| crystal | space group | case | functional | result |
|---|---|---|---|---|
| Mg2CoCu3O6 | Pm | spins parallel | DFT (LDA) | density of electronic states g(E) within roughly 0.4 eV on either side of the Fermi level 0.505 states/eV per atom; spin polarization ratio near the Fermi energy -3.98 %; largest atomic spin magnetic moment 0.171 μ_B |
| LiNbIrAl | P4̄2m | biaxially strained by -0.8% in the (100) plane | DFT-HSE06 | density of electronic states g(E) within roughly 0.4 eV on either side of the Fermi level 0.114 states/eV per atom; total energy per atom referenced to zero strain 1.621 meV atom⁻¹; mean biaxial stress (tension positive) -2.240 GPa |
| ordered Mg₀.₅Zn₀.₅ZrPt₂ | R3̄m | R3̄m configuration, 100% heteroatomic pairs | DFT-r2SCAN | density of electronic states g(E) within roughly 0.4 eV on either side of the Fermi level 0.497 states/eV per atom |
| Pt₄CoCuAl₆ | I4/mmm | biaxially strained by +1% in the (001) plane | DFT-r2SCAN | density of electronic states g(E) within roughly 0.4 eV on either side of the Fermi level 0.341 states/eV per atom; total energy per atom referenced to zero strain 1.191 meV atom⁻¹; mean biaxial stress (tension positive) 1.585 GPa |